| Compound | Symmetry | System | Theory | E_surf [J/m²] |
|---|---|---|---|---|
| La5RhSn4 | Cmcm | (115) surface | r2SCAN | 0.72 |
| Pd4LaBaGeSi3 | P4/mmm, No. 123 | (001) surface plane | r2SCAN | 0.81 |
| Zn4YCa | Imm2, No. 44 | (010) surface plane | r2SCAN | 1.12 |
| Al6Ca2O11 | P42/mnm, No. 136 | (001) surface plane | r2SCAN | 2.06 |